Computed values

formula & symmetry & system & method & remark & surface energy [J m-2] \\
\hline
SmOBr & P4/nmm, tetragonal & (100) face, 7.8 Å film & DFT-PBEsol & - & 0.69 \\
Rb₂NiH₄ & I4/mmm, tetragonal & (100) face, 5.9 Å film & DFT-PBEsol & - & 0.21 \\
Sc6Te2Se & C2/m & (010) surface, 3.8 Å film & DFT-HSE06 & doubtful: it includes the strain energy of another functional's geometry & 1.17 \\
BaAuBiSe₃ & P2₁/m, monoclinic & (010) face, 4.2 Å film & PET-OMAD-S (machine-learned potential) & doubtful: the cells may differ in a second way, such as a distortion that only some of them made, so their differences needn't come from the stated change & 0.37 \\
TiNi₂Si₂ & P4/nmm, tetragonal & (100) face, 5.4 Å film & DFT-r2SCAN & - & 2.13 \\
Sc₄Co₂Cu & R3̄m, rhombohedral & (0001) face, 14.1 Å film & r2SCAN+rVV10 & - & 1.27 \\
Ir & - & (311) face, 13.9 Å film & HSE03 & doubtful: it includes the strain energy of another functional's geometry & 3.23 \\
Ta5Mn4Fe & P4/mmm & (101) surface, 8.9 Å film & PET-OMat-S (machine-learned potential) & - & 3.07 \\
SrCu2In5 & C2/m & (001) surface, 4.0 Å film & PET-MAD-S 1.6 (machine-learned potential) & - & 0.82 \\
alpha-TeO₂ & - & (100) face, 9.7 Å film & mBEEF & doubtful: it includes the strain energy of another functional's geometry & 0.37 \\
Co₃Cu & R3̄m, rhombohedral & (112̄0) face, 4.9 Å film & r2SCAN+rVV10 & doubtful: it includes the strain energy of another functional's geometry & 2.70 \\
Nb5Ga3 & I4/mcm & (101) surface, 11.3 Å film & r2SCAN+SOC & doubtful: it includes the strain energy of another functional's geometry & 2.26 \\
K2PbSnAs2 & P3m1 & (11-20) surface, 8.4 Å film & DFT-PBEsol & - & 0.42 \\
Sc2Te & C2/m & (100) surface, 7.5 Å film & PET-MAD-S 1.6 (machine-learned potential) & - & 0.60 \\
Mg₂PbS₃ & P3̄m1, trigonal & (112̄0) face, 7.6 Å film & DFT-HSE06 & - & 0.49 \\
Ag₄CuIn & P3m1, trigonal & (112̄0) face, 8.8 Å film & AM05 & doubtful: it includes the strain energy of another functional's geometry & 0.95 \\
TiVO₄ & I4₁md, tetragonal & (110) face, 11.4 Å film & HISS & doubtful: it includes the strain energy of another functional's geometry & 0.78 \\
CaTiF₆ & C2/m, monoclinic & (100) face, 12.3 Å film & DFT-PBEsol & - & 0.29 \\
Sr₂FeAuO₆ & R3̄, rhombohedral & (112̄0) face, 5.6 Å film & DFT-HSE06 & not the ground state; doubtful: it includes the strain energy of another functional's geometry & 0.77 \\
Mg3Zr2 & R-3m & (10-11) surface, 11.0 Å film & DFT-HSE06 & doubtful: it includes the strain energy of another functional's geometry & 1.27 \\
TaVB₄ & P6/mmm, hexagonal & (112̄0) face, 7.6 Å film & r2SCAN+D3(BJ)-ATM+SOC & - & 3.07 \\
MgB₄ & Pnma, orthorhombic & (001) face, 7.4 Å film & TPSS & doubtful: it includes the strain energy of another functional's geometry & 2.27 \\
Cu₂InAlS₄ & I4̄2m, tetragonal & (100) face, 13.5 Å film & DFT-r2SCAN & - & 0.95 \\
BaMgAg & I4/mmm, tetragonal & (100) face, 4.7 Å film & N12 & - & 0.56 \\
LiInSi₂O₆ pyroxene & - & (001) face, 7.6 Å film & r2SCAN+D4 & doubtful: it includes the strain energy of another functional's geometry & 1.70 \\
V₃B₂ & P4/mbm, tetragonal & (101) face, 6.6 Å film & DFT-PBEsol & - & 4.19 \\
ScAgTe₂ & P3̄m1, trigonal & (112̄0) face, 10.4 Å film & PET-OMAD-S (machine-learned potential) & - & 0.54 \\
orthogersdorffite (NiAsS) & - & (100) face, 11.2 Å film & DFT-HSE06 & doubtful: it includes the strain energy of another functional's geometry & 0.31 \\
ZrIr & Cmcm & (001) surface, 6.5 Å film & HISS & doubtful: it includes the strain energy of another functional's geometry & 2.41 \\
InSn₂Te₄ & I4̄2d, tetragonal & (110) face, 11.1 Å film & WC & doubtful: it includes the strain energy of another functional's geometry & 0.26 \\
Pd₇InSb₂As₂ & C2/m, monoclinic & (100) face, 8.1 Å film & DFT-PBEsol & - & 1.04 \\
AuSn5Sb4 & I4/mmm & (100) surface, 4.2 Å film & PET-OMAD-S (machine-learned potential) & - & 0.35 \\